Calculated properties

CuSe2/diamond(110) was studied in r2SCAN with HSE06 band edges (remark: this method failed its lab check), where its electron barrier equals 3.32 eV and its hole barrier equals 1.98 eV.